{"formula": "In_Zn-doped Zn₂SnO₄ (P₄₁₂₂) at 3.12% Zn-site occupancy, 7.7×10²⁰ cm⁻³", "case": "ordered array of neutral impurities, 6 nearest-neighbor O, pure host's r2SCAN lattice, local symmetry 2, spin-orbit coupling neglected", "xc": "LAK on r²SCAN geometries", "remark": "not checked against measurements; another form is close in energy, and other methods may prefer it", "Fermi velocity relative to that of the undoped band, corrected for supercell zone folding": 1, "retained spectral weight (unfolded band, Fermi surface) [%]": 99, "In-projected weight of the band at E_F [%]": 2.0, "pre-doping band weight on the replaced atom at E_F [%]": 0.6}
{"formula": "GaN (space group P6_3mc) doped with 6.1×10²⁰ cm⁻³ of Cl replacing 1.39% of the N atoms", "case": "neutral dopants arranged periodically, fixed undoped r2SCAN cell, without spin-orbit interaction", "xc": "LAK on r²SCAN geometries", "remark": "not checked against measurements", "Fermi velocity relative to that of the undoped band, corrected for supercell zone folding": 0.99, "retained spectral weight (unfolded band, Fermi surface) [%]": 93, "Cl-projected weight of the band at E_F [%]": 0.4, "pre-doping band weight on the replaced atom at E_F [%]": 0.9}
{"formula": "InN (space group P6_3mc) doped with 8.9×10²⁰ cm⁻³ of C replacing 2.78% of the In atoms", "case": "neutral-dopant supercell, cell held at the pristine r2SCAN lattice, mirror-only site symmetry, spin-orbit coupling omitted", "xc": "HSE06 on r²SCAN geometries", "remark": "not checked against measurements", "Fermi velocity relative to that of the undoped band, corrected for supercell zone folding": 0.90, "retained spectral weight (unfolded band, Fermi surface) [%]": 79, "C-projected weight of the band at E_F [%]": 2.3, "pre-doping band weight on the replaced atom at E_F [%]": 1.1}
{"formula": "Si-substituted BP (F-43m, B-site dopant fraction 6.25%, dopant concentration 2.7×10²¹ cm⁻³)", "case": "neutral dopants arranged periodically, fixed undoped r2SCAN cell, without spin-orbit interaction", "xc": "LAK on r²SCAN geometries", "remark": "not checked against measurements", "Fermi velocity relative to that of the undoped band, corrected for supercell zone folding": 0.99, "retained spectral weight (unfolded band, Fermi surface) [%]": 97, "Si-projected weight of the band at E_F [%]": 5.7, "pre-doping band weight on the replaced atom at E_F [%]": 2.3}